{"formula": "gaseous NbI2", "case": "name: niobium diiodide", "xc": "binary-encounter-Bethe (BEB) theory on G0W0 levels//ωB97X-D3(BJ)", "remark": "not checked against measurements", "electron-impact ionisation rate coefficient for Maxwellian electrons at kT = 2 eV [m³/s]": 1.2e-15, "electron-impact ionisation rate coefficient for Maxwellian electrons at kT = 3 eV [m³/s]": 7.7e-15, "electron-impact ionisation rate coefficient for Maxwellian electrons at kT = 5 eV [m³/s]": 4e-14, "electron-impact ionisation rate coefficient for Maxwellian electrons at kT = 10 eV [m³/s]": 1.6e-13}
{"formula": "gaseous In(NH2)", "case": "name: amidoindium", "xc": "binary-encounter-Bethe (BEB) theory on G0W0 levels//ωB97X-D3(BJ)", "remark": "not checked against measurements", "electron-impact ionisation rate coefficient for Maxwellian electrons at kT = 2 eV [m³/s]": 5.6e-16, "electron-impact ionisation rate coefficient for Maxwellian electrons at kT = 3 eV [m³/s]": 3.3e-15, "electron-impact ionisation rate coefficient for Maxwellian electrons at kT = 5 eV [m³/s]": 1.6e-14, "electron-impact ionisation rate coefficient for Maxwellian electrons at kT = 10 eV [m³/s]": 6.5e-14}
{"formula": "gaseous Ni(CO)3(py)", "case": "name: tricarbonyl(pyridine)nickel", "xc": "binary-encounter-Bethe (BEB) theory on G0W0 levels//ωB97X-D3(BJ)", "remark": "not checked against measurements", "electron-impact ionisation rate coefficient for Maxwellian electrons at kT = 2 eV [m³/s]": 9.9e-16, "electron-impact ionisation rate coefficient for Maxwellian electrons at kT = 3 eV [m³/s]": 6e-15, "electron-impact ionisation rate coefficient for Maxwellian electrons at kT = 5 eV [m³/s]": 3.3e-14, "electron-impact ionisation rate coefficient for Maxwellian electrons at kT = 10 eV [m³/s]": 1.7e-13}
{"formula": "gaseous Ga(SiH3)3", "case": "name: tris(silyl)gallium", "xc": "binary-encounter-Bethe (BEB) theory on G0W0 levels//ωB97X-D3(BJ)", "remark": "not checked against measurements", "electron-impact ionisation rate coefficient for Maxwellian electrons at kT = 2 eV [m³/s]": 6.9e-16, "electron-impact ionisation rate coefficient for Maxwellian electrons at kT = 3 eV [m³/s]": 5.2e-15, "electron-impact ionisation rate coefficient for Maxwellian electrons at kT = 5 eV [m³/s]": 3.2e-14, "electron-impact ionisation rate coefficient for Maxwellian electrons at kT = 10 eV [m³/s]": 1.5e-13}
{"formula": "gaseous tBuSH", "case": "name: tert-butanethiol", "xc": "binary-encounter-Bethe (BEB) theory on G0W0 levels//ωB97X-D3(BJ)", "remark": "not checked against measurements", "electron-impact ionisation rate coefficient for Maxwellian electrons at kT = 2 eV [m³/s]": 4.2e-16, "electron-impact ionisation rate coefficient for Maxwellian electrons at kT = 3 eV [m³/s]": 3.3e-15, "electron-impact ionisation rate coefficient for Maxwellian electrons at kT = 5 eV [m³/s]": 2.2e-14, "electron-impact ionisation rate coefficient for Maxwellian electrons at kT = 10 eV [m³/s]": 1.1e-13}
{"formula": "gaseous AcOH", "case": "name: acetic acid", "xc": "binary-encounter-Bethe (BEB) theory on G0W0 levels//ωB97X-D3(BJ)", "remark": "not checked against measurements", "electron-impact ionisation rate coefficient for Maxwellian electrons at kT = 2 eV [m³/s]": 7.4e-17, "electron-impact ionisation rate coefficient for Maxwellian electrons at kT = 3 eV [m³/s]": 8.2e-16, "electron-impact ionisation rate coefficient for Maxwellian electrons at kT = 5 eV [m³/s]": 6.9e-15, "electron-impact ionisation rate coefficient for Maxwellian electrons at kT = 10 eV [m³/s]": 4.4e-14}
{"formula": "gaseous SiBr(OMe)3", "case": "name: bromotrimethoxysilane", "xc": "binary-encounter-Bethe (BEB) theory on G0W0 levels//ωB97X-D3(BJ)", "remark": "not checked against measurements", "electron-impact ionisation rate coefficient for Maxwellian electrons at kT = 2 eV [m³/s]": 3.4e-16, "electron-impact ionisation rate coefficient for Maxwellian electrons at kT = 3 eV [m³/s]": 3.3e-15, "electron-impact ionisation rate coefficient for Maxwellian electrons at kT = 5 eV [m³/s]": 2.4e-14, "electron-impact ionisation rate coefficient for Maxwellian electrons at kT = 10 eV [m³/s]": 1.3e-13}
{"formula": "gaseous Se(vinyl)Cl", "case": "name: chloro(vinyl)selenium", "xc": "binary-encounter-Bethe (BEB) theory on G0W0 levels//ωB97X-D3(BJ)", "remark": "not checked against measurements", "electron-impact ionisation rate coefficient for Maxwellian electrons at kT = 2 eV [m³/s]": 5e-16, "electron-impact ionisation rate coefficient for Maxwellian electrons at kT = 3 eV [m³/s]": 3.5e-15, "electron-impact ionisation rate coefficient for Maxwellian electrons at kT = 5 eV [m³/s]": 2.1e-14, "electron-impact ionisation rate coefficient for Maxwellian electrons at kT = 10 eV [m³/s]": 9.9e-14}
{"formula": "gaseous RhH(CO)3", "case": "name: tricarbonylhydridorhodium", "xc": "binary-encounter-Bethe (BEB) theory on G0W0 levels//ωB97X-D3(BJ)", "remark": "not checked against measurements", "electron-impact ionisation rate coefficient for Maxwellian electrons at kT = 2 eV [m³/s]": 5.4e-16, "electron-impact ionisation rate coefficient for Maxwellian electrons at kT = 3 eV [m³/s]": 3.6e-15, "electron-impact ionisation rate coefficient for Maxwellian electrons at kT = 5 eV [m³/s]": 2.1e-14, "electron-impact ionisation rate coefficient for Maxwellian electrons at kT = 10 eV [m³/s]": 1e-13}
{"formula": "gaseous SeCl(OtBu)", "case": "name: (tert-butoxo)chloroselenium", "xc": "binary-encounter-Bethe (BEB) theory on Hartree-Fock orbitals with an ωB97M-V threshold", "remark": "not checked against measurements", "electron-impact ionisation rate coefficient for Maxwellian electrons at kT = 2 eV [m³/s]": 4.6e-16, "electron-impact ionisation rate coefficient for Maxwellian electrons at kT = 3 eV [m³/s]": 3.5e-15, "electron-impact ionisation rate coefficient for Maxwellian electrons at kT = 5 eV [m³/s]": 2.3e-14, "electron-impact ionisation rate coefficient for Maxwellian electrons at kT = 10 eV [m³/s]": 1.2e-13}
{"formula": "gaseous HfF(NMe2)3", "case": "name: tris(dimethylamido)fluorohafnium", "xc": "binary-encounter-Bethe (BEB) theory on Hartree-Fock orbitals with an ωB97M-V threshold", "remark": "not checked against measurements", "electron-impact ionisation rate coefficient for Maxwellian electrons at kT = 2 eV [m³/s]": 1e-15, "electron-impact ionisation rate coefficient for Maxwellian electrons at kT = 3 eV [m³/s]": 6.4e-15, "electron-impact ionisation rate coefficient for Maxwellian electrons at kT = 5 eV [m³/s]": 3.7e-14}
{"formula": "gaseous CaH", "case": "name: calcium monohydride", "xc": "binary-encounter-Bethe (BEB) theory on G0W0 levels//ωB97X-D3(BJ)", "remark": "not checked against measurements", "electron-impact ionisation rate coefficient for Maxwellian electrons at kT = 2 eV [m³/s]": 2.9e-15, "electron-impact ionisation rate coefficient for Maxwellian electrons at kT = 3 eV [m³/s]": 1.1e-14, "electron-impact ionisation rate coefficient for Maxwellian electrons at kT = 5 eV [m³/s]": 3.4e-14, "electron-impact ionisation rate coefficient for Maxwellian electrons at kT = 10 eV [m³/s]": 9.2e-14}